Calculated properties

| Formula | Space group | Theory | Remark | Mixing energy relative to Sb and As in the Imma structure [meV per atom] |
|---|---|---|---|---|
| Sb7As | Fmm2 | DFT (LDA) | doubtful: it includes the strain energy of another functional's geometry | 10.91 |
| SbAs (antimony arsenide) | Imm2 | HSE06+D3(BJ) | doubtful: it includes the strain energy of another functional's geometry | -20.26 |
| SbAs3 | Fdd2 | DFT (LDA) | doubtful: it includes the strain energy of another functional's geometry | 11.39 |